Computed values

tetragonal K3Mn2F7 (I4/mmm, no. 139) by r2SCAN+U -> maximum sphere-projected spin moment 4.22 μB
tetragonal Mg4Rh5Ge (P4/mmm, no. 123) by DFT-r2SCAN -> hyperbolic bandwidth 0.00 eV, mean imaginary dielectric constant ε₂ due to interband transitions at wavelengths of 800 to 2500 nm 29
spinel mercury indium sulfide by DFT-r2SCAN -> mercury 5d occupation number per atom 9.9, normalized first moment of the occupied Hg 5d projected density of states about the VBM -6.05 eV, indium 5s occupation number per atom 0.9, normalized first moment of the occupied In 5s projected density of states about the VBM -5.69 eV, indium 5p occupation number per atom 1.5, sulfur 3p occupation number per atom 4.8
Y3Co4B4N3 (I4/mmm) by DFT-r2SCAN -> C11 341 GPa, C12 165 GPa, C13 139 GPa, C33 372 GPa, C44 109 GPa, C66 166 GPa
monoclinic Mn2Pd3Au6 (C2/m, no. 12) by DFT-r2SCAN -> d(log moment)/d(log volume) 0.24, incompressibility K 152 GPa
rhombohedral EuY2Cu2Al7 (R-3m, no. 166) by DFT-r2SCAN -> Cu-site Vzz -0.58 ×10²¹ V/m², Cu-site field-gradient asymmetry parameter 0.04, magnitude of CQ(Cu) 3.06 MHz, frequency of the uppermost Cu NQR line 1.53 MHz
monoclinic C4H10Cl2GaN (P2_1/c, no. 14) by r2SCAN with spin–orbit coupling -> r2SCAN+SOC band gap 5.22 eV
tetragonal PrPdSb2 (P4/nmm, no. 129) by r2SCAN+rVV10 -> absorption cross section per unit volume of a small sphere in water from 400 to 700 nm 20 μm²/μm³, absorption cross section per unit volume of a small sphere in water from 700 to 1350 nm 5.5 μm²/μm³
Sr2CrO5 (C2/m) by DFT-r2SCAN -> effective mass of holes in the b direction 1.1 mₑ, mh* (10° from c) 13 mₑ
Ca2Zn5Ge3 (Ibam) by DFT-r2SCAN -> absorption cross section per unit volume of a small sphere in water from 400 to 700 nm 11 μm²/μm³, absorption cross section per unit volume of a small sphere in water from 700 to 1350 nm 5.2 μm²/μm³
tetragonal Fe2CoNiN (P4/mmm, no. 123) by DFT-r2SCAN -> Ni-site Vzz 1.93 ×10²¹ V/m², Ni-site field-gradient asymmetry parameter 0.00, magnitude of CQ(Ni) 7.55 MHz, frequency of the uppermost Ni NQR line 3.77 MHz, N-site Vzz 0.10 ×10²¹ V/m², N-site field-gradient asymmetry parameter 0.00
monoclinic La6Ir2PtAu3 (C2/m, no. 12) by DFT-r2SCAN -> C46 10.7 GPa